With optB86b-vdW, we obtain for 2L ZnI2 (CdI2-type) in antiparallel AbC AcB stacking (sites labeled bottom to top, uppercase for anions and lowercase for cations) (remark: not checked against measurements; sensitive to the choice of valence shells) a vertical separation between the closest atomic planes of neighboring layers of 3.493 angstrom. Calculations on the bilayer with ZrS2 below and PtSSe above, AbC AcB stacking, PtSSe layered Se-Pt-S from the bottom (stacking order: bottom → top, anions: uppercase, in-plane lattices: strained to match) with optB86b-vdW (remark: not checked against measurements; sensitive to the choice of valence shells) yield a vertical separation between the closest atomic planes of neighboring layers of 2.997 angstrom. With LDA, we obtain for a bilayer of BiTeCl (Te-Bi-Cl from the bottom) in AbC AcB stacking (sites labeled bottom to top, uppercase for anions and lowercase for cations) (remark: not checked against measurements) a vertical separation between the closest atomic planes of neighboring layers of 2.867 angstrom, an electrostatic potential difference (vacuum above minus vacuum below) of -1696.5 mV, a rigid-layer shear (C) mode frequency of 13.2 1/cm and an interlayer breathing mode frequency in the rigid-layer approximation of 24.7 1/cm. Calculations on a bilayer of SnSSe (S-Sn-Se from the bottom) on ZrSe2 in AbC AbC stacking (sites lettered from the bottom, anions in capitals, strained to a common lattice) with rev-vdW-DF2 (remark: not checked against measurements; sensitive to the choice of valence shells) yield a vertical separation between the closest atomic planes of neighboring layers of 2.872 angstrom. With rev-vdW-DF2, we obtain for a bilayer of boron phosphide on MoSSe (Se-Mo-S from the bottom) in AbA Ba stacking (sites lettered from the bottom, anions in capitals, strained to a common lattice) (remark: not checked against measurements; sensitive to the choice of valence shells) a vertical separation between the closest atomic planes of neighboring layers of 3.419 angstrom. With optB86b-vdW, we obtain for a bilayer of GaSe-type Ga2SSe (S-Ga-Ga-Se from the bottom) on PtSe2 in AbC AccA stacking (stacking order: bottom → top, anions: uppercase, in-plane lattices: strained to match) (remark: not checked against measurements; sensitive to the choice of valence shells) a vertical separation between the closest atomic planes of neighboring layers of 3.041 angstrom. Calculations on a Janus MoSSe homobilayer with atomic sequence S-Mo-Se-Se-Mo-S and stacking sequence AbA BcB from bottom to top (in-plane lattice strained +4% along both axes, site letters run upward, cations lowercase and anions uppercase) with r2SCAN+rVV10 (remark: not checked against measurements) yield a vertical separation between the closest atomic planes of neighboring layers of 3.235 angstrom, an electrostatic potential difference (vacuum above minus vacuum below) of -49.8 mV, a rigid-layer shear (C) mode frequency of 18.5 1/cm, an interlayer breathing mode frequency in the rigid-layer approximation of 31.5 1/cm, a ΔE_VB at K (two highest valence bands) of 55 meV and a change in average atomic-site electrostatic potential from the bottom layer to the top layer of -48.1 mV. With rev-vdW-DF2, we obtain for a bilayer of GaSe-type GaInS2 (S-Ga-In-S from the bottom) on ZrS2 in AbC AccA stacking (stacking order: bottom → top, anions: uppercase, in-plane lattices: strained to match) (remark: not checked against measurements) a vertical separation between the closest atomic planes of neighboring layers of 3.013 angstrom, an electrostatic potential difference (vacuum above minus vacuum below) of -356.4 mV, a rigid-layer shear (C) mode frequency of 17.2 1/cm and an interlayer breathing mode frequency in the rigid-layer approximation of 35.2 1/cm.